C4H16Cl4FeN2 (P21/c)
functional: r2SCAN+D3(BJ)
net moment: 0.15 μB/atom

Ag2Ga2Se3S (Fmm2)
functional: PBEsol
volume: 20.1 Å³/atom

orthorhombic Mn2RuTaO8 (Imm2)
functional: PBE+U
lattice constant a: 6.699 Å
lattice constant b: 6.775 Å
lattice constant c: 5.980 Å

α-GeTe (R3m), +4.5% shear strain between [1-100] and [11-20]
functional: MS2
remark: doubtful: the gap is so narrow that the bands may be crossed or inverted
calculated band gap: 0.08 eV
expt.: unstrained GeTe (R3m): optical gap 0.8 eV (crystalline, approximate absorption edge, probably Burstein-shifted above the true gap)

monoclinic ordered YAgZr0.5Ti0.5S4 (C2/m)
functional: r²SCAN
volume: 22.8 Å³/atom

C6H3Cl3 (C2/c), at 2 GPa
functional: HSE06+D3
volume: 13.0 Å³/atom

tetragonal Pt4TaLa2Si3 (P-4m2)
functional: vdW-DF3-opt2
density of states within about 0.2 eV of the Fermi level: 0.597 states/eV per atom

rhombohedral AlCr2YO6 (R3), 100% unlike-species pairs, R3 ordering
functional: HSE06
largest spin moment on one atom: 2.615 μB

Co2Ag2Cu (R3m)
functional: MACE-MPA-0 (machine-learned potential)
bulk modulus: 127 GPa

zinc blende Si0.5Ge0.5 (F-43m), -1.2% uniaxial deformation along [001]
functional: HSE06
calculated smallest direct gap: 2.479 eV
energy relative to the unstrained cell: 1.169 meV/atom
uniaxial stress, positive in tension: -1.443 GPa

tetragonal Bi2Sr5OTe (P4/mmm), 1.5 GPa
functional: r²SCAN
mean electron mass: 0.24 m_e

orthorhombic CoFeLa (Imma)
functional: PBEsol
remark: doubtful: it relaxed to a cell whose proportions differ from the given one's by over 8%
density of states within about 0.2 eV of the Fermi level: 1.073 states/eV per atom
spin polarisation near the Fermi level: -45.73 %
largest spin moment on one atom: 1.904 μB

tetragonal AgK5O2Se (P4/mmm), +2% uniaxial deformation along [001]
functional: HISS
calculated smallest direct gap: 3.347 eV
hole mass (harmonic mean over directions): 1.611 m_e

tetragonal AlMoV2 (P42/mmc), -1.5% uniaxial deformation along [110]
functional: HSE06
calculated band gap: 0.00 eV

Sc2FeAl4Sn2 (I4/mmm)
functional: revTPSS
energy of formation: -0.47 eV/atom

monoclinic Ni2Pd3Co4 (C2/m)
functional: HSE06
remark: doubtful: it includes the strain energy of another functional's geometry
energy of formation: -0.15 eV/atom

trigonal AlFe2 (P-3m1)
functional: PET-OMat-S (machine-learned potential)
remark: without LO-TO splitting
top optical phonon: 319 cm-1

orthorhombic Bi2ZnO6 (Pnnm)
functional: PBEsol
remark: doubtful: two programs disagree under PBEsol
onset of strong absorption (10 per μm): 1.260 eV
refractive index at 589 nm: 2.479

trigonal Mo4Co2Ta3 (P-3m1)
functional: MACE-MPA-0 (machine-learned potential)
elastic constant C44: 57.94 GPa
Poisson's ratio (Hill average): 0.377
longitudinal speed of sound in a polycrystal: 4.940 km/s
transverse speed of sound in a polycrystal: 2.192 km/s
elastic Debye temperature: 295.6 K

orthorhombic Co6RhRu (Pmm2), (001)-plane biaxial strain: +1%
functional: PBEsol
volume: 11.4 Å³/atom

rhombohedral ordered Cd0.375Zn0.625Se0.5Te0.5 (R3m), -0.75% uniaxial deformation along [0001]
functional: PBEsol
remark: doubtful: the gap is so narrow that the bands may be crossed or inverted
calculated band gap: 0.04 eV

orthorhombic Bi4AuPd5 (Immm), 6 GPa
functional: BEEF-vdW
calculated band gap: 0.00 eV

trigonal TaZrHfSe6 (P3m1)
functional: LDA
density of states within about 0.2 eV of the Fermi level: 0.335 states/eV per atom

monoclinic dibarium trisilicate (P21), (001)-plane biaxial strain: -1.5%
functional: PBEsol
remark: doubtful: the cell isn't fully relaxed; without LO-TO splitting
top optical phonon: 1134 cm-1

rhombohedral H4SnNI3 (R3)
functional: MACE-MPA-0 (machine-learned potential)
energy of formation: -0.61 eV/atom

cubic Zn7CaO12 (Im-3)
functional: HSE06
calculated band gap: 0.00 eV

rhombohedral Ti3Y5N8 (R-3m), +0.8% uniaxial deformation along [1-100]
functional: PET-OMat-S (machine-learned potential)
energy relative to the unstrained cell: 0.712 meV/atom
uniaxial stress, positive in tension: 2.310 GPa

cubic carbon diselenide (Pa-3)
functional: optB88-vdW
calculated band gap: 2.36 eV

monoclinic Si2PN3 (P21)
functional: PBEsol
onset of strong absorption (10 per μm): 2.634 eV
reflectance at 589 nm: 27.98 %
refractive index at 589 nm: 3.246
extinction coefficient at 589 nm: 0.004
refractive index at 193 nm: 2.384
extinction coefficient at 193 nm: 1.982

tetragonal Ni4Pt (I4/m)
functional: WC
net moment: 0.57 μB/atom

Y6AgIn5 (Cmmm), +0.8% uniaxial strain along [001]
functional: PBEsol
volume: 25.2 Å³/atom

tetragonal ordered Cs0.25K0.25Na0.5CdP (I4mm)
functional: r²SCAN
volume: 26.6 Å³/atom